Simulation summary

Compound  Space group  Theory  Result
monoclinic Y-Co-Ni compound Y₂CoNi  No. 11  r2SCAN meta-GGA  stiffness matrix element C11 92.5 GPa; stiffness matrix element C12 57.0 GPa; stiffness matrix element C13 51.9 GPa; stiffness matrix element C22 107 GPa; stiffness matrix element C23 57.4 GPa; stiffness matrix element C33 108 GPa
TlAg2CdCl8  P2/m  r2SCAN+rVV10  formation energy from the elements -0.92 eV per atom
tetragonal niobium gallium antimonide Nb₅GaSb₂  No. 140  r2SCAN meta-GGA  mean Bader effective charge Q_B of Nb 0.64 e; mean Bader effective charge Q_B of Ga -0.87 e; mean Bader effective charge Q_B of Sb -1.16 e
monoclinic niobium oxide Nb₃O₅  No. 9  r2SCAN meta-GGA  electron effective mass 2.00 mₑ